First-principles data

Calculations on In-site Ag in Cu3Au-type Pt3In (substituted fraction x = 1/8) with DFT (PBEsol) yield a lattice parameter along the a axis of 3.982 Å, an average bond length at the dopant site (12 nearest neighbors) of 2.813 Å and a change in average atomic volume of -0.429 %.
Calculations on Fe3Ni2(0001) [#166] (4.1 Å thick film) with DFT (PBEsol) yield an electronic DOS in a window of about ±0.2 eV centered on the Fermi energy of 1.210 states/eV per atom, a spin polarization ratio near the Fermi energy of -75.80 % and a highest spin moment of any atom of 2.766 Bohr magnetons.
Calculations on BaSrTi2O6 [#123] with r2SCAN meta-GGA yield a cell volume per atom of 12.4 Å³ per atom.
With DFT (PBEsol), we obtain for NiPtGeSi(100) [#31] (3.6 Å thick film) an avg. NN distance r_NN of 2.366 Å, a slab thickness d between the centres of the outermost atoms of 2.958 Å and a minimum nearest-neighbour distance of 2.326 Å.
Calculations on a freestanding sheet of HfZrTiSnS8 with HSEsol yield an E_vac − E_CBM of 5.46 eV.
With r2SCAN meta-GGA, we obtain for La2Zn6Pb3Si [P-6m2] (remark: doubtful: the cell and its end members may not have kept one structure) a mixing enthalpy with respect to P6/mmm LaZn3Si2 and P6/mmm LaZn3Pb2 of 20.53 meV per atom.
With DFT (PBEsol), we obtain for Na3VO4(100) [#121] (10.0 Å thick film) an ionisation energy of 5.33 eV.
Calculations on 1T-PtSe2 [P-3m1] (under -2% of biaxial strain in the (0001) plane) with GFN1-xTB (tight binding) yield an electronic DOS in a window of about ±0.4 eV centered on the Fermi energy of 0.436 states/eV per atom.
With PET-OMat-S (machine-learned potential), we obtain for Ta-site Nb in Sr2TiTaO6 [#87] (substituted fraction x = 1/4) a ΔE_sub of 0.80 eV.
With DFT (PBEsol), we obtain for ordered In0.125Al0.875N [#156] a computed largest eigenvalue gap in the neighborhood of the Fermi level of 1.432 eV and a computed electronic gap between occupied and empty levels of 1.432 eV.
With HSE06 hybrid DFT, we obtain for a sheet of WSSe [P-3m1] (2 layers) an E_vac − E_CBM of 3.25 eV.
Calculations on tetragonal CsReO4 [#141] with r2SCAN meta-GGA yield a lattice parameter along the a axis of 5.910 Å, a c of 14.76 Å, a density of 4.936 g/cc, an avg. NN distance r_NN of 1.967 Å and a minimum nearest-neighbour distance of 1.741 Å. In experiments on CsReO4 (orthorhombic H0_4, Pnma), the density is 4.99 g/cm³.